First-principles data

[r²SCAN+rVV10] tetragonal AlInP₂(100) [zincblende (110)] with a TiO₂(112) [I4₁/amd] overlayer, lattice match 2: interfacial work of separation = 1.02 J m⁻², minimum atom–atom distance between film and substrate = 1.67 Å, dipole potential step across the interface = 0.488 eV
[r²SCAN+rVV10] rhombohedral GaBO₃(101̄1) with a cubic LiZn(100) overlayer (remark: this method failed a lab check: work of separation): interfacial work of separation = 1.46 J m⁻²
[r2SCAN] Al₅Zn₄Mg₆Na₅S₂₀ (space group Cm): ε_misfit on InP(001) (best simple lattice match) = 9.9 %
[r²SCAN+rVV10] cubic MgAu(111) with a hexagonal Ru(0001) overlayer: interfacial work of separation = 2.87 J m⁻², minimum atom–atom distance between film and substrate = 2.74 Å, CPD = 0.810 eV
[r²SCAN+rVV10 with HSE06 band edges] cubic NaCl(110) on a tetragonal KInTe₂(211) substrate: valence-band edge of NaCl above that of KInTe₂ = -2.93 eV, conduction-band edge of NaCl above that of KInTe₂ = 2.15 eV
[r²SCAN+rVV10 with HSE06 band edges] Pm-3m ScPt(110) on P42/mnm TiO2(110) (remark: this method failed a lab check: a barrier's change between two metals on one substrate): electron Schottky barrier = 0.397 eV, hole Schottky barrier = 2.98 eV
[r²SCAN+rVV10 with HSE06 band edges] cubic SrO(100) on an orthorhombic RuP₂(101) substrate: valence-band edge of SrO above that of RuP₂ = -2.95 eV, conduction-band edge of SrO above that of RuP₂ = 0.784 eV
[r²SCAN+rVV10] tetragonal CuInS₂(110) with an orthorhombic SrSnO₃(001) overlayer: interfacial work of separation = 1.29 J m⁻², minimum atom–atom distance between film and substrate = 2.17 Å, dipole potential step across the interface = -0.488 eV
[r²SCAN+rVV10] monoclinic Pt₅Se₄(001) with a tetragonal FePt(100) overlayer: interfacial work of separation = 2.38 J m⁻², minimum atom–atom distance between film and substrate = 2.56 Å, CPD = -0.633 eV
[r²SCAN+rVV10] cubic PbTe(100) with a cubic CaTe(100) overlayer: interfacial work of separation = 0.785 J m⁻², minimum atom–atom distance between film and substrate = 3.19 Å, dipole potential step across the interface = -0.369 eV
[r²SCAN+rVV10] rhombohedral AgScO₂(011̄2) with a rhombohedral CuAlO₂(011̄2) overlayer: interfacial work of separation = 1.06 J m⁻², minimum atom–atom distance between film and substrate = 1.86 Å, dipole potential step across the interface = 0.777 eV
[r²SCAN+rVV10 with HSE06 band edges] cubic Li₂S(111) on a tetragonal BaTiO₃(100) substrate, lattice match 3: valence-band edge of Li₂S above that of BaTiO₃ = 1.40 eV, conduction-band edge of Li₂S above that of BaTiO₃ = 2.44 eV
[r²SCAN+rVV10] Fm-3m SrCl2(111) on P42/mbc SeO2(100): interfacial work of separation = 0.464 J m⁻², minimum atom–atom distance between film and substrate = 2.68 Å, dipole potential step across the interface = 0.122 eV
[r²SCAN+rVV10] tetragonal AgInS₂(110) with a tetragonal Nb₅Se₄(110) overlayer (remark: this method failed a lab check: work of separation): interfacial work of separation = 0.847 J m⁻²
[r²SCAN+rVV10 with HSE06 band edges] trirutile MgTa₂O₆(100) on a cubic GaN(110) substrate: valence-band edge of MgTa₂O₆ above that of GaN = -1.32 eV, conduction-band edge of MgTa₂O₆ above that of GaN = 0.115 eV
[r2SCAN] ZrWSi (space group P4/nmm): crystallographic density Dx = 9.76 g/cm^3, cohesive energy per atom = 6.69 eV per atom, total density of states (TDOS) at EF = 0.591 per eV per atom
[r²SCAN+rVV10] half-Heusler ZrCoBi(100) with a cubic Pd₃Sn(100) overlayer: minimum atom–atom distance between film and substrate = 2.49 Å, dipole potential step across the interface = 1.38 eV
[r²SCAN+rVV10] Ba4As2Br (space group I-42d): crystallographic density Dx = 5.28 g/cm^3, E_compound − E_competing phases = 59 meV atom⁻¹, cohesive energy per atom = 3.88 eV per atom, total density of states (TDOS) at EF = 0.57 per eV per atom
[r²SCAN+rVV10] 4H SiC(101̄0) with a fcc Cu(111) overlayer: minimum atom–atom distance between film and substrate = 2.06 Å, dipole potential step across the interface = -0.273 eV
[r²SCAN+rVV10] orthorhombic Bi₂S₃(100) with a tetragonal AgInS₂(110) overlayer: interfacial work of separation = 0.452 J m⁻², minimum atom–atom distance between film and substrate = 2.59 Å, dipole potential step across the interface = 0.761 eV
[r²SCAN+rVV10] zircon-type CaCrO₄(110) with a tetragonal W₅Si₃(100) overlayer (remark: this method failed a lab check: work of separation): interfacial work of separation = 1.29 J m⁻²
[r2SCAN] Zr6In2N (space group Fm-3m) (remark: the magnetic order is undecided): magnetic moment = 0.11 Bohr magnetons per atom
[r2SCAN] ScZrVOs3 (space group P4mm): crystallographic density Dx = 13.24 g/cm^3, E_compound − E_competing phases = 61 meV atom⁻¹, cohesive energy per atom = 6.87 eV per atom, total density of states (TDOS) at EF = 0.28 per eV per atom
[r²SCAN+rVV10] hexagonal MoTe₂(0001) with a tetragonal MgF₂(100) overlayer: interfacial work of separation = 0.244 J m⁻², minimum atom–atom distance between film and substrate = 3.30 Å, dipole potential step across the interface = 0.318 eV